SrN$_6$ (#11) by r2SCAN → lattice constant a 5.305 Å, lattice constant b 4.039 Å, lattice constant c 9.441 Å, density 2.852 g/cm³, mean distance to the nearest neighbour 1.393 Å, β of the conventional cell 98.78 °; vs experimental value: SrN6 (Fddd): density 2.73 g/cm³
MnAl$_6$Si$_2$ (#189) by HSE06 → elastic constant C33 139.2 GPa, elastic constant C44 72.63 GPa, Poisson's ratio (Hill average) 0.249, longitudinal speed of sound in a polycrystal 7.622 km/s, transverse speed of sound in a polycrystal 4.404 km/s, elastic Debye temperature 588.3 K